DFT results

- hydrogen interstitial in a-InGaZnO4: HSE06 (relaxed in HSE06) + transition-state theory with r2SCAN prefactors (remark: a learned potential made the glass; the activation energy is too high, to judge by measurements) σ(Ea) of the defect diffusivity across samples, q = +1, T = 100–400 °C 0.15 eV
- gas-phase C3F6 fragmenting into CF3CFCF and atomic fluorine, parent molecule: hexafluoropropene: r2SCAN-D4//ωB97X-D3(BJ) (remark: not checked against measurements) bond strength (BDE, 0 K) 5.30 eV
- InCl3 adsorbate on a bare germanium (100) substrate, p(2×2) buckled-dimer surface, coverage 0.78 per nm², intact: ωB97M-V//r2SCAN+rVV10 (remark: the same calculation in r2SCAN+rVV10 missed its lab check; partly dissociated, with a bond stretched by over 18%; counts from the monomer, though the vapour can be largely dimers; at best metastable, as a reacted form is lower in r2SCAN+rVV10) Ead (negative values indicate attraction to the surface) -2.83 eV
- C4H4O4 in water, singlet, protonated at carboxyl O ×2; ligand, in any protonation state: maleate: ωB97M-V/SMD//B3LYP-D4 with no outer waters E_HOMO -10.533 eV, lowest unoccupied molecular orbital (LUMO) energy (state may be diffuse) 0.325 eV, solvation free energy (continuum model) -55.9 kJ mol⁻¹, total dipole moment 3.87 D
- Si–O bond cleavage in Si(OH)F2-OSiH3 (SiO2 cluster model) by HF2⁻ and NH4⁺ in aqueous solution, 3 further explicit waters, etchant at 1 mol/L, its parts already together, associative path: ωB97M-V/C-PCM//B3LYP-D4 (remark: this method missed its lab check) ΔG of adduct intermediate IM4 with respect to the separate reactants at 25 °C 4.8 kJ mol⁻¹, relative Gibbs energy of transition state 5 (Si–O scission, 25 °C, separated reactants = 0) 7.5 kJ mol⁻¹, relative Gibbs energy of the post-reaction complex (25 °C, separated reactants as zero) -11.6 kJ mol⁻¹
- gaseous SiCl(NH2)3⁺, doublet, cation of: triaminochlorosilane: ωB97X-D3(BJ) maximum N–Si–N valence angle 110 °
- one Ta adatom on free-standing monolayer 1H-MoS2 with one Mo replaced by Re: HSE06+rVV10 on r2SCAN+rVV10 geometries (remark: the same calculation in r2SCAN+rVV10 missed its lab check; a lower state that displaces an atom of the sheet isn't counted) binding energy at the most stable site, relative to the free atom (positive = bound) 6.12 eV, energy of the lowest-energy site referenced to the adatom on the pristine sheet -3.20 eV
- Si (space group Fd-3m), B interstitial at the perfect screw dislocation, Burgers vector 1/2⟨110⟩, line along ⟨110⟩, core structure: glide set, reconstructed with a double period, one defect per 15.4 Å of line: r2SCAN meta-GGA (remark: this method missed its lab check) defect–dislocation interaction energy, attraction counted as positive, Fermi energy 0.21 eV above the valence band edge 1.95 eV, defect–dislocation interaction energy, attraction counted as positive, Fermi energy 0.57 eV above the valence band edge 2.67 eV
- gaseous IrF5, name: iridium pentafluoride: ωB97M-V without VV10//ωB97X-D3(BJ) (remark: not checked against measurements) isotropic static electronic polarizability 6.96 Å3
- β-N4Si3, (C(Si)–C(N)) defect complex, charge 0, spin 1/2, on the N site with 3 Si at a mean 1.73 Å, about Cs symmetry, nucleus: Si with 4 N at 1.72 to 1.77 Å, 4.03 Å from the atom with the most spin, mean of 2 alike: DD-PBE0 on HSE06 geometries integrated spin magnetization in the atom's Voronoi volume 0.003 electrons
- C (space group Fd-3m), Ga interstitial migration, path: the lowest for long-range travel along one line, charge +1: DFT (PBEsol) (remark: a rival form or path lies close; the same calculation in r2SCAN missed its lab check) lowest principal value of the migration dipole tensor, P_saddle − ⟨P_ground⟩ with the ground state averaged over its orientations (positive when it dilates the lattice) -38.2 eV, middle eigenvalue of ΔP = P_saddle − ⟨P_ground state⟩, with ⟨ ⟩ the average over orientations (positive for lattice expansion) -8.7 eV, largest eigenvalue of ΔPij = Pij(saddle) − ⟨Pij(ground state)⟩ averaged over orientations (positive for lattice expansion) 44.5 eV
- acid dissociation equilibrium [In(C2H7NO)(H2O)4]³⁺ ⇌ [In(C2H7NO)(OH)(H2O)3]²⁺ + H⁺ in water, ligand, in any protonation state: ethanolamine: ωB97M-V/C-PCM//B3LYP-D4 with no outer waters and a literature proton hydration energy (remark: the same calculation in ωB97M-V/SMD missed its lab check) ionisation constant pKa at 25 °C -6.9
- isolated neutral Ar–Zn atom pair, lowest electronic state found, spin-unrestricted: scalar-relativistic r2SCAN S² expectation value at an internuclear distance of 0.5 Å 2.01, S² expectation value at an internuclear distance of 0.6 Å 2.00, S² expectation value at an internuclear distance of 0.7 Å 0.00, S² expectation value at an internuclear distance of 0.8 Å 0.00, S² expectation value at an internuclear distance of 0.9 Å 0.00, S² expectation value at an internuclear distance of 1 Å 0.00
- Si dangling bond with back-bonds to two Si and one Ge near the interface between SiO2 and Si0.75Ge0.25(110) pseudomorphic to Si, 0.8 Å into the Si0.75Ge0.25 from interface 2, total charge 0, reaction: Si• + H2 → Si-H + H: RPBE (remark: one path at one site in one model; the released atom ends up bonded, not free; the same calculation in HSE06 missed its lab check) initial-state energy, EIS, with the lone neutral dangling bond and H2 in the gas phase as the energy zero 0.47 eV, transition-state energy relative to the isolated neutral dangling bond and gas-phase H2 1.34 eV, EFS relative to neutral DB + H2(g) 1.08 eV, reaction energy ΔEr with non-interacting reactants and non-interacting products 1.47 eV
- amorphous mixed oxide of indium, gallium and zinc in the atomic proportions 1:1:4, Zn atom (neighbours O at 1.96, 1.96, 1.97 and 2.03 Å; nearest metal Zn at 2.87 Å), defect-free, quenched sample 3: LAK ΔSCF on r2SCAN geometries (remark: not checked against measurements; a learned potential made the glass) core-electron binding energy shift ΔCEBE of Zn 2p from the Zn mean in the defect-free film -0.03 eV
- amorphous Ga-Zn oxide (Ga:Zn = 5:1), O atom (bonded to 1 Ga and 2 Zn; 3.15 Å from the defect) at an O vacancy holding two H (charge 0; as two H on metals; the missing O was bonded to 3 Ga; nearest metals Ga at 1.6 Å, Ga at 2.0 Å, Ga at 2.1 Å, Ga at 3.5 Å and Ga at 3.5 Å): LAK on r2SCAN geometries (remark: such values missed their lab check; a learned potential made the glass) ¹⁷O quadrupolar coupling constant C_Q 4.76 MHz